According to a dielectric-dependent hybrid + spin-orbit coupling, the LaScO₃/BaSnO₃ heterojunction on a (001) BaSnO₃ substrate (remark: this method failed a lab check: barrier for electrons) has an electron barrier from the first layer into the second of -3.507 eV.
At the HSE06 + spin-orbit coupling level, MgS0.5625Se0.1875Te0.25/Cd0.9375Mg0.0625S0.9375Te0.0625 on InP(001) shows an electron barrier from the first layer into the second of -1.354 eV, a hole barrier from the first layer into the second of 0.188 eV, a calculated first layer's gap of 3.049 eV and a calculated second layer's gap of 1.883 eV.
At the a dielectric-dependent hybrid + spin-orbit coupling level, BaSnO3/Y0.5Bi0.5Sc0.25Lu0.75O3 on BaSnO3(001) (remark: this method failed a lab check: barrier for electrons) shows an electron barrier from the first layer into the second of 2.578 eV.
According to HSE06 + spin-orbit coupling, the AlₓGa₁₋ₓN (x = 0.5625)/AlₓGa₁₋ₓN (x = 0.1875) heterojunction on a (101̄0) GaN substrate has an electron barrier from the first layer into the second of -0.388 eV, a calculated first layer's gap of 4.117 eV and a calculated second layer's gap of 3.503 eV.
At the HSE06 + spin-orbit coupling level, AlAs0.5625P0.25Sb0.1875/Ge on Ge(110) (remark: this method failed a lab check: barrier for electrons) shows an electron barrier from the first layer into the second of 0.104 eV.
According to HSE06 + spin-orbit coupling, the GaP/AlₓGa₁₋ₓP (x = 0.75) heterojunction on a (001) Al₀.₉₃₇₅Ga₀.₀₆₂₅P substrate has an electron barrier from the first layer into the second of -0.393 eV, a hole barrier from the first layer into the second of 0.472 eV, a calculated first layer's gap of 2.152 eV and a calculated second layer's gap of 2.231 eV.
According to HSE06 + spin-orbit coupling, ZnS0.375Se0.3125Te0.3125/Hg0.625Zn0.375Se on InP(001) has an electron barrier from the first layer into the second of -1.364 eV, a hole barrier from the first layer into the second of -0.009 eV, a calculated first layer's gap of 1.881 eV and a calculated second layer's gap of 0.507 eV.
At the HSE06 + spin-orbit coupling level, the In₀.₃₁₂₅Ga₀.₆₈₇₅As₀.₃₇₅Sb₀.₆₂₅/In₀.₅Al₀.₄₃₇₅Ga₀.₀₆₂₅As₀.₄₃₇₅Sb₀.₅₆₂₅ heterojunction on a (001) GaSb substrate shows an electron barrier from the first layer into the second of 0.339 eV, a hole barrier from the first layer into the second of 0.254 eV, a calculated first layer's gap of 0.262 eV and a calculated second layer's gap of 0.855 eV.
At the a dielectric-dependent hybrid + spin-orbit coupling level, the AgTaO₃/BaTiO₃ heterojunction on a (001) AgTaO₃ substrate (remark: this method failed a lab check: barrier for electrons) shows an electron barrier from the first layer into the second of -0.380 eV.
According to a dielectric-dependent hybrid + spin-orbit coupling, the KTaₓNb₁₋ₓO₃ (x = 0.75)/LaScO₃ heterojunction on a (001) LaScO₃ substrate (remark: this method failed a lab check: barrier for electrons) has an electron barrier from the first layer into the second of 2.692 eV.
At the HSE06 + spin-orbit coupling level, the InₓGa₁₋ₓP (x = 0.6875)/In₀.₃₇₅Ga₀.₆₂₅As₀.₀₆₂₅P₀.₉₃₇₅ heterojunction on a (001) AlAs₀.₉₃₇₅Sb₀.₀₆₂₅ substrate shows an electron barrier from the first layer into the second of 0.185 eV, a hole barrier from the first layer into the second of -0.056 eV, a calculated first layer's gap of 1.653 eV and a calculated second layer's gap of 1.781 eV.
According to HSE06 + spin-orbit coupling, the In₀.₆₈₇₅Ga₀.₃₁₂₅As₀.₁₂₅P₀.₈₇₅/GaAs heterojunction on a (001) GaAs substrate has an electron barrier from the first layer into the second of 0.072 eV, a hole barrier from the first layer into the second of -0.274 eV, a calculated first layer's gap of 1.506 eV and a calculated second layer's gap of 1.304 eV.
According to a dielectric-dependent hybrid + spin-orbit coupling, the Na0.5K0.5NbO3/BiGa0.5Al0.5O3 interface on BiGa0.5Al0.5O3(001) (remark: this method failed a lab check: barrier for electrons) has an electron barrier from the first layer into the second of 0.660 eV.
According to HSE06 + spin-orbit coupling, the InₓGa₁₋ₓP (x = 0.8125)/InₓAl₁₋ₓAs (x = 0.3125) heterojunction on a (001) In₀.₈₁₂₅Ga₀.₁₈₇₅P substrate has an electron barrier from the first layer into the second of 0.457 eV, a hole barrier from the first layer into the second of -0.109 eV, a calculated first layer's gap of 1.527 eV and a calculated second layer's gap of 1.875 eV.
According to a dielectric-dependent hybrid + spin-orbit coupling, the PbZrO₃/LaScO₃ heterojunction on a (001) Sr₀.₅Pb₀.₅ZrO₃ substrate (remark: this method failed a lab check: barrier for electrons) has an electron barrier from the first layer into the second of 1.671 eV.
At the a dielectric-dependent hybrid + spin-orbit coupling level, the KTaₓSb₁₋ₓO₃ (x = 0.5)/YLuO₃ heterojunction on a (001) KTa₀.₅Sb₀.₅O₃ substrate (remark: this method failed a lab check: barrier for electrons) shows an electron barrier from the first layer into the second of 1.955 eV.
At the HSE06 + spin-orbit coupling level, the Zn₀.₉₃₇₅Cd₀.₀₆₂₅Se₀.₆₂₅Te₀.₃₇₅/Hg₀.₆₂₅Zn₀.₃₇₅S₀.₇₅Te₀.₂₅ heterojunction on a (001) InP substrate shows an electron barrier from the first layer into the second of -1.134 eV, a hole barrier from the first layer into the second of 0.018 eV, a calculated first layer's gap of 1.777 eV and a calculated second layer's gap of 0.661 eV.
At the a dielectric-dependent hybrid + spin-orbit coupling level, the PbSnO₃/LaScO₃ heterojunction on a (001) NdScO₃ substrate (remark: this method failed a lab check: barrier for electrons) shows an electron barrier from the first layer into the second of 2.474 eV.
According to a dielectric-dependent hybrid + spin-orbit coupling, CaZrO3/LaAl0.25Sc0.75O3 on BaTiO3(001) (remark: this method failed a lab check: barrier for electrons) has an electron barrier from the first layer into the second of 0.642 eV.
According to HSE06 + spin-orbit coupling, the AlₓGa₁₋ₓSb (x = 0.25)/InAs heterojunction on a (110) GaSb substrate has an electron barrier from the first layer into the second of -1.133 eV, a hole barrier from the first layer into the second of 0.500 eV, a calculated first layer's gap of 0.886 eV and a calculated second layer's gap of 0.253 eV.
At the HSE06 + spin-orbit coupling level, the In₀.₁₂₅Al₀.₇₅Ga₀.₁₂₅N/GaN heterojunction on a (0001) GaN substrate shows an electron barrier from the first layer into the second of -0.494 eV, a calculated first layer's gap of 4.084 eV and a calculated second layer's gap of 3.223 eV.
According to a dielectric-dependent hybrid + spin-orbit coupling, the PbTiO₃/CaZrO₃ heterojunction on a (001) CaZrO₃ substrate (remark: this method failed a lab check: barrier for electrons) has an electron barrier from the first layer into the second of 2.281 eV.
At the a dielectric-dependent hybrid + spin-orbit coupling level, the SrₓPb₁₋ₓHfO₃ (x = 0.5)/PbHfₓTi₁₋ₓO₃ (x = 0.75) heterojunction on a (001) PbHf₀.₇₅Ti₀.₂₅O₃ substrate (remark: this method failed a lab check: barrier for electrons) shows an electron barrier from the first layer into the second of -0.857 eV.
According to HSE06 + spin-orbit coupling, the AlₓGa₁₋ₓN (x = 0.5625)/InₓAl₁₋ₓN (x = 0.3125) heterojunction on a (0001) GaN substrate has an electron barrier from the first layer into the second of -0.895 eV, a calculated first layer's gap of 4.217 eV and a calculated second layer's gap of 2.908 eV.
At the HSE06 + spin-orbit coupling level, the MgS₁₋ₓTeₓ (x = 0.0625)/Zn₀.₃₁₂₅Cd₀.₆₈₇₅S₀.₆₂₅Se₀.₃₁₂₅Te₀.₀₆₂₅ heterojunction on a (001) CdS substrate shows an electron barrier from the first layer into the second of -1.172 eV, a hole barrier from the first layer into the second of -0.614 eV, a calculated first layer's gap of 3.530 eV and a calculated second layer's gap of 1.743 eV.
According to a dielectric-dependent hybrid + spin-orbit coupling, the KNbO₃/KTaO₃ heterojunction on a (001) KNbO₃ substrate (remark: this method failed a lab check: barrier for electrons) has an electron barrier from the first layer into the second of 0.661 eV.
According to a dielectric-dependent hybrid + spin-orbit coupling, the β-(AlₓIn₁₋ₓ)₂O₃ (x = 0.75)/β-AlGaO₃ heterojunction on a (2̄01) β-Ga₂O₃ substrate has an electron barrier from the first layer into the second of -0.182 eV, a calculated first layer's gap of 6.107 eV and a calculated second layer's gap of 6.054 eV.
According to HSE06 + spin-orbit coupling, In0.1875Al0.8125As0.5P0.5/AlAs0.4375P0.5625 on AlAs0.5625P0.4375(001) has an electron barrier from the first layer into the second of -0.142 eV, a hole barrier from the first layer into the second of 0.180 eV, a calculated first layer's gap of 1.984 eV and a calculated second layer's gap of 2.022 eV.
At the a dielectric-dependent hybrid + spin-orbit coupling level, the SrSnO₃/SrTiO₃ heterojunction on a (001) GdScO₃ substrate (remark: this method failed a lab check: barrier for electrons) shows an electron barrier from the first layer into the second of -0.066 eV.
According to HSE06 + spin-orbit coupling, the In₀.₅₆₂₅Ga₀.₄₃₇₅As₀.₀₆₂₅Sb₀.₉₃₇₅/InₓGa₁₋ₓAs (x = 0.9375) heterojunction on a (001) InAs₀.₆₂₅Sb₀.₃₇₅ substrate (remark: a layer has next to no gap) has an electron barrier from the first layer into the second of -0.617 eV, a hole barrier from the first layer into the second of 0.429 eV, a calculated first layer's gap of 0.175 eV and a calculated second layer's gap of -0.013 eV.
At the HSE06 + spin-orbit coupling level, the HgₓZn₁₋ₓTe (x = 0.5)/InₓAl₁₋ₓSb (x = 0.4375) heterojunction on a (110) Hg₀.₅Zn₀.₅Te substrate (remark: this method failed a lab check: barrier for electrons) shows an electron barrier from the first layer into the second of 0.640 eV.
At the HSE06 + spin-orbit coupling level, the InₓGa₁₋ₓP (x = 0.5625)/AlAs heterojunction on a (001) GaAs substrate shows an electron barrier from the first layer into the second of 0.018 eV, a hole barrier from the first layer into the second of 0.119 eV, a calculated first layer's gap of 1.835 eV and a calculated second layer's gap of 1.971 eV.